| compound | symmetry | system | theory | remark | result |
|---|---|---|---|---|---|
| Ti2VSi2Ge | Cmmm | (010) surface, 12.8 Å film | PBEsol | - | work function 3.9 eV |
| Sn2HfF8 | - | neutral F vacancy (site 3 of 3) in a sheet, 33-atom cell, from the pure elements | r2SCAN+D3(BJ) | - | formation energy 5.2 eV |
| post-perovskite calcium tin oxide | - | (110) slab, 12.0 Å film | HSEsol | - | computed smallest direct gap 3.187 eV |
| Lu2Pt | Pnma, orthorhombic | (010) slab, 9.2 Å film | HSE06 | doubtful: it includes the strain energy of another functional's geometry | surface energy 1.2 J/m2 |